r2SCAN meta-GGA predicts that polar Pca2₁ orthorhombic ZrO2 ((011) film at +2% in-plane biaxial strain, single-domain switching via the tetragonal structure) (remark: the same calculation in r2SCAN+rVV10 missed its lab check; real films switch at far lower fields) has an intrinsic coercive field from the maximum slope of the switching path, forward of 9.2 MV/cm and an intrinsic Ec from the steepest slope of the path (backward) of 9.2 MV/cm.
GGA-PBEsol gives wurtzite ZnO co-doped with Na (8.33% of cation sites) and Y (8.33% of cation sites) (zero stress, single Zn40Na4Y4O48 SQS, homogeneous polarization switching via the nonpolar h-BN-like phase) (remark: the same calculation in r2SCAN+rVV10 missed its lab check; real films switch at far lower fields) an intrinsic coercive field from the maximum slope of the switching path, forward of 12.4 MV/cm and an intrinsic Ec from the steepest slope of the path (backward) of 11.8 MV/cm.